Calculated properties

formula & space group & system & theory & remark & result \\
\hline
hawleyite (cadmium sulfide) & - & Cu at an interstitial site (Cu$_{\mathrm{i}}$) & DD-RSH-CAM & a lower state may be missing; this method missed its lab check on levels & emission FWHM at room temperature for electron capture in charge state +2 0.40 eV \\
magnesium aluminate spinel & - & Cu at an interstitial site (Cu$_{\mathrm{i}}$) & DD-RSH-CAM & a lower state may be missing; this method missed its lab check on levels & PL FWHM (300 K, hole capture, initial charge +1) 0.86 eV \\
cubic diamond (carbon) & - & substitutional Co impurity (CoC) & DD-RSH-CAM & this method missed its lab check on levels & PL FWHM (300 K, hole capture, initial charge -1) 0.36 eV \\
trigonal lithium niobate & - & substitutional In on the Nb site (InNb) & DD-RSH-CAM & a charge may not be stable & emission FWHM at room temperature for electron capture in charge state -1 0.83 eV \\
cubic scandium oxide & - & substitutional B on the O site (BO) & HSE06 & an unsure finite-size correction; a charge may not be stable & PL FWHM (300 K, hole capture, initial charge +4) 0.67 eV \\
wurtzite BeO & P63mc & Ta on Be's site & HSE06 & - & emission FWHM at room temperature for electron capture in charge state +2 0.85 eV \\
B-niobium pentoxide & - & Si at an interstitial site (Si$_{\mathrm{i}}$) & DD-RSH-CAM & a lower state may be missing; a less sure level; this method missed its lab check on levels & PL FWHM (300 K, hole capture, initial charge +3) 0.76 eV \\
HfZrO$_{4}$ (HZO) & Cmmm & W at an interstitial site (W$_{\mathrm{i}}$) & HSE06 & a lower state may be missing; a charge may not be stable; this method missed its lab check on levels & emission FWHM at room temperature for electron capture in charge state +5 0.72 eV \\
wurtzite GaN & P63mc & Re on Ga's site & HSE06 & - & PL FWHM (300 K, hole capture, initial charge +1) 0.50 eV \\
zinc-blende boron phosphide & - & substitutional Ru on the B site (RuB) & HSE06 & - & PL FWHM (300 K, hole capture, initial charge 0) 0.34 eV \\
B3 aluminum arsenide & - & substitutional Sb on the Al site (SbAl) & HSE06 & - & emission FWHM at room temperature for electron capture in charge state +2 0.29 eV \\
Cu2O & Pn-3m & F on O's site & HSE06 & a charge may not be stable; this method missed its lab check on levels & emission FWHM at room temperature for electron capture in charge state 0 0.21 eV \\
ZnInGaO4 & R3m & As on O's site, on the 3a site with 1 Ga + 3 Zn neighbours at a mean 1.98 Å & DD-RSH-CAM & this method missed its lab check on levels & PL FWHM (300 K, hole capture, initial charge -1) 0.54 eV \\
3C-gallium phosphide & - & substitutional Sn on the P site (SnP) & HSE06 & not checked against measurements & emission FWHM at room temperature for electron capture in charge state 0 0.30 eV \\
3C-silicon carbide & F-43m & substitutional Ba on the Si site (BaSi) & HSE06 & - & emission FWHM at room temperature for electron capture in charge state +2 0.44 eV \\
In$_{4}$AsP$_{3}$ & P-43m & W at an interstitial site (W$_{\mathrm{i}}$), ordered alloy & DD-RSH-CAM & a lower state may be missing; this method missed its lab check on levels & PL FWHM (300 K, hole capture, initial charge +1) 0.27 eV \\
diamond-cubic Ge & Fd-3m & interstitial Mn & HSE06 & an unsure finite-size correction; a lower state may be missing; this method missed its lab check on levels & PL FWHM (300 K, hole capture, initial charge +1) 0.22 eV \\
CuAu-ordered GaAlAs$_{2}$ & P-4m2 & substitutional C on the Ga site (CGa), ordered alloy & HSE06 & this method missed its lab check on levels & PL FWHM (300 K, hole capture, initial charge 0) 0.24 eV \\
zinc-blende InP & F-43m & Na on In's site & DD-RSH-CAM & - & emission FWHM at room temperature for electron capture in charge state -1 0.28 eV \\
ZrSiO4 & I41/amd & Bi on Zr's site & DD-RSH-CAM & a charge may not be stable; this method missed its lab check on levels & emission FWHM at room temperature for electron capture in charge state 0 0.77 eV \\
InAl$_{7}$N$_{8}$ & Cm & W at an interstitial site (W$_{\mathrm{i}}$), ordered alloy & HSE06 & a lower state may be missing; this method missed its lab check on levels & emission FWHM at room temperature for electron capture in charge state +3 0.56 eV \\
polar orthorhombic zirconia & - & substitutional Ru on the Zr site (RuZr) & DD-RSH-CAM & - & emission FWHM at room temperature for electron capture in charge state 0 0.70 eV \\
Si2CN4 & Aea2 & interstitial B & DD-RSH-CAM & a lower state may be missing; this method missed its lab check on levels & PL FWHM (300 K, hole capture, initial charge 0) 1.17 eV \\
h-BN & P63/mmc & C on B's site & DD-RSH-CAM & this method missed its lab check on levels & PL FWHM (300 K, hole capture, initial charge 0) 0.67 eV \\